lanthanum niobate (I4₁/a), Ti replacing Nb (TiNb), at the allowed chemical potentials that minimize its formation energy / r2SCAN with HSE06 band edges (remark: further charges may be stable) / formation energy (charge +2, Fermi level at VBM) -0.10 eV / formation energy (charge -1, Fermi level at VBM) 3.02 eV
In₀.₂₅Al₀.₄₃₇₅Ga₀.₃₁₂₅N/In₀.₁₈₇₅Al₀.₁₈₇₅Ga₀.₆₂₅N, coherently strained to (0001)-oriented GaN / HSE06+SOC (remark: this method failed a lab check: barrier for holes) / E_v(first layer) - E_v(second layer) -0.139 eV
NbRh₂Ir (P4/mmm), 193Ir Mössbauer parameters / r²SCAN / quadrupolar splitting for Ir -0.96 mm/s / principal EFG component V_zz at the Ir site -6.25 ×10²¹ V/m² / quadrupole asymmetry parameter for iridium 0.00
MgZn₄O₅ (P3m1), Cl replacing O (ClO), Wyckoff position 1b at (1/3, 2/3, 0.82), growth conditions that minimize the defect formation energy / r2SCAN with HSE06 band edges (remark: further charges may be stable) / defect formation energy at mid-gap -0.39 eV
BaSrMgWO₆ (F4̄3m), at 300 kelvin / r²SCAN / phonon thermal conductivity (κ_ph) 2.1 W/m-K / lattice thermal conductivity κ_pure of isotopically pure material 2.2 W/m-K / lattice thermal conductivity at a grain size of 100 nm 2.0 W/m-K / lattice contribution to the thermal diffusivity 0.84 mm²/s / heat-capacity-weighted anharmonic linewidth-to-frequency ratio in percent 5.1
BaNiN3 (C2/m) / HSE06+SOC / thermopower S (undoped, best-conducting direction, 900 K) 707 uV/K / undoped Seebeck coefficient along the second-best conducting direction at 900 K 260 uV/K / intrinsic Seebeck coefficient along the least conductive principal axis at 900 K -726 uV/K
FeRh₂Zn (P4/mmm) / r2SCAN+SOC / Fe orbital moment for magnetization along the c axis 0.065 μB / Rh orbital moment for magnetization along the c axis 0.043 μB / orbital magnetic moment of iron with spins along the a axis 0.053 μB
MgCdTe₂ (Pm) / r2SCAN+rVV10 and r2SCAN / m* (hole polaron) 0.64 m_e